First-principles data

* Sn2TiTe6 (space group R-3): LDA+SOC D(E) averaged from about 0.2 eV below to about 0.2 eV above E_F 0.674 states/eV per atom
* NbSi2C3 (space group I-4m2): DFT-r2SCAN D(E) averaged from about 0.2 eV below to about 0.2 eV above E_F 0.479 states/eV per atom, G_H 88.27 GPa, VRH Young's modulus 231.9 GPa, elastic constant C11 394.7 GPa, elastic constant C12 67.09 GPa, elastic constant C13 155.9 GPa
* FeCoNi2 (space group P4/mmm, No. 123), (001) in-plane biaxial strain of +2%, no out-of-plane cell relaxation: OFR2 D(E) averaged from about 0.2 eV below to about 0.2 eV above E_F 0.600 states/eV per atom, mean Fermi speed 3.805 10⁵ m/s, spin polarization near the Fermi level -49.73 %, maximum site-projected spin moment 2.847 μB, ΔE vs. the undeformed cell 11.44 meV atom⁻¹, average in-plane normal stress (+ tensile, − compressive) 8.985 GPa
* HfAlSi (space group P-62m, No. 189): optB88-vdW D(E) averaged from about 0.2 eV below to about 0.2 eV above E_F 0.598 states/eV per atom
* Na2NiZnO4 (space group P2/m, No. 10), +2.4% [100] uniaxial strain: DFT-r2SCAN D(E) averaged from about 0.2 eV below to about 0.2 eV above E_F 0.234 states/eV per atom, ΔE vs. the undeformed cell 3.323 meV atom⁻¹, stress along the uniaxial loading direction (positive for tension) 4.406 GPa
* YPt2Al (space group P63/mmc): vdW-DF D(E) averaged from about 0.2 eV below to about 0.2 eV above E_F 0.494 states/eV per atom
* Rb2BaPtO4 (space group I-4m2, No. 119), keeping the K2BaPtO4 lattice: OFR2 D(E) averaged from about 0.2 eV below to about 0.2 eV above E_F 1.288 states/eV per atom
* InSnSb (space group P63mc, No. 186): DFT (LDA) (remark: doubtful) D(E) averaged from about 0.2 eV below to about 0.2 eV above E_F 0.411 states/eV per atom
* SrAuO2 (space group P4/mmm, No. 123): DFT (LDA) D(E) averaged from about 0.2 eV below to about 0.2 eV above E_F 0.117 states/eV per atom
* TaW2Mo (space group Pm, No. 6): DFT-PBEsol D(E) averaged from about 0.2 eV below to about 0.2 eV above E_F 0.383 states/eV per atom, mean Fermi speed 7.674 10⁵ m/s, G_H 126.6 GPa, VRH Young's modulus 330.6 GPa, orientationally averaged unscreened plasma frequency 6.757 eV, ρ_0λ averaged over transport directions 9.870 10⁻¹⁶ Ω m²
* TaFeRh2 (space group P4/mmm, No. 123), keeping the TaRuRh2 lattice: DFT (LDA) D(E) averaged from about 0.2 eV below to about 0.2 eV above E_F 0.961 states/eV per atom, mean Fermi speed 3.429 10⁵ m/s, spin polarization near the Fermi level -10.49 %, maximum site-projected spin moment 1.583 μB
* CuPt4 (space group I4/m), +0.8% biaxial strain in the (001) plane: DFT-r2SCAN D(E) averaged from about 0.2 eV below to about 0.2 eV above E_F 1.151 states/eV per atom, ΔE vs. the undeformed cell 0.928 meV atom⁻¹, average in-plane normal stress (+ tensile, − compressive) 1.198 GPa
* PbZnSnTe3 (space group Imm2, No. 44), keeping the PbCdSnTe3 lattice: DFT (LDA) D(E) averaged from about 0.2 eV below to about 0.2 eV above E_F 0.229 states/eV per atom
* WAgPtNi (space group I-4m2, No. 119), keeping the WRhPtNi lattice: DFT (LDA) D(E) averaged from about 0.2 eV below to about 0.2 eV above E_F 0.870 states/eV per atom, mean Fermi speed 2.535 10⁵ m/s, maximum site-projected spin moment 0.000 μB
* Sc3Cu2Zn (space group P4/mmm, No. 123), +1% [110] uniaxial strain: DFT (LDA) D(E) averaged from about 0.2 eV below to about 0.2 eV above E_F 0.766 states/eV per atom, ΔE vs. the undeformed cell 0.674 meV atom⁻¹, stress along the uniaxial loading direction (positive for tension) 1.212 GPa
* Mg2Au3Zn3 (space group Amm2), on the lattice of Mg2Ir3Zn3: DFT-HSE06 D(E) averaged from about 0.2 eV below to about 0.2 eV above E_F 0.191 states/eV per atom